A neutral vacant N site in AlWCN (P3m1, #156) (36-atom cell) was studied in PBE, where its mean outward shift of the defect site's first shell of neighbours equals -0.121 Å and its largest shift of a host atom equals 0.185 Å.

Within PBE, a neutral As-on-Ga antisite defect in GaAlAsSb (R3m, #160) (under +0.8% of biaxial strain in the (0001) plane (on the ordered crystal's own axes), 28-atom cell) is found to have a mean outward shift of the defect site's first shell of neighbours of 0.107 Å and a largest shift of a host atom of 0.217 Å.

A neutral vacant Se site (site 1 of 4) in W3MoSe8 (P-6m2, #187) (36-atom cell) was studied in PBE+D3(BJ), where its mean outward shift of the defect site's first shell of neighbours equals -0.078 Å and its largest shift of a host atom equals 0.088 Å.

Within PBEsol, a neutral Ti-on-Hf antisite defect in hafnium titanate (HfTiO4) (P-421m, #113) (24-atom cell) is found to have a mean outward shift of the defect site's first shell of neighbours of -0.082 Å and a largest shift of a host atom of 0.110 Å.

A neutral vacant Pt site in RhPt2 (P-3m1, #164) (under +1.5% of biaxial strain in the (0001) plane ({111} on the underlying cubic axes), 27-atom cell) was studied in PBE, where its mean outward shift of the defect site's first shell of neighbours equals -0.060 Å and its largest shift of a host atom equals 0.082 Å.

A neutral vacant S site (site 2 of 5) in Sb4SeS5 (P1, #1) (30-atom cell) was studied in PBE+D3(BJ), where its mean outward shift of the defect site's first shell of neighbours equals -0.114 Å and its largest shift of a host atom equals 0.285 Å.

Within PBEsol, a neutral Ge-on-Si antisite defect in Si3Ge3N8 (R3, #146) (28-atom cell) is found to have a mean outward shift of the defect site's first shell of neighbours of 0.090 Å and a largest shift of a host atom of 0.097 Å.

A neutral Al-on-As antisite defect (next to 1 Al and 3 Ga) in Ga4AlAs5 (I-4, #82) (30-atom cell) was studied in PBE, where its mean outward shift of the defect site's first shell of neighbours equals 0.034 Å and its largest shift of a host atom equals 0.104 Å.

A neutral S-on-Al antisite defect in GaAlS3 (R3c, #161) (40-atom cell) was studied in PBEsol, where its mean outward shift of the defect site's first shell of neighbours equals 0.068 Å and its largest shift of a host atom equals 0.220 Å.

A neutral vacant Al site in ScAlN2 (R3m, #160) (28-atom cell) was studied in LDA, where its mean outward shift of the defect site's first shell of neighbours equals 0.393 Å and its largest shift of a host atom equals 0.464 Å.

A neutral vacant C site in zirconium sulfocarbide MAX phase (32-atom cell) was studied in r²SCAN, where its mean outward shift of the defect site's first shell of neighbours equals 0.078 Å and its largest shift of a host atom equals 0.079 Å.

Within r²SCAN, a neutral Al vacancy in ScAlO3 (R32) (40-atom cell) is found to have a mean outward shift of the defect site's first shell of neighbours of 0.243 Å and a largest shift of a host atom of 0.340 Å.

A neutral S vacancy (next to 3 Mo) in TaMo3S6Se2 (Imm2) (24-atom cell) was studied in PBE+D3(BJ), where its mean outward shift of the defect site's first shell of neighbours equals -0.021 Å and its largest shift of a host atom equals 0.043 Å.

Within PBE+D3(BJ), a neutral Sb-on-Te antisite defect (6-fold site) in diantimony tritelluride (Sb2Te3) (R-3m, #166) (35-atom cell) is found to have a mean outward shift of the defect site's first shell of neighbours of -0.071 Å and a largest shift of a host atom of 0.073 Å.

Within PBE, a neutral vacant Fe site in orthorhombic iron diselenide (24-atom cell) (remark: doubtful) is found to have a mean outward shift of the defect site's first shell of neighbours of 0.041 Å and a largest shift of a host atom of 0.068 Å.

A neutral Sb-on-Ga antisite (next to 2 As and 2 Sb) in Ga3As2Sb (Cm) (30-atom cell) was studied in PBE, where its mean outward shift of the defect site's first shell of neighbours equals 0.254 Å and its largest shift of a host atom equals 0.343 Å.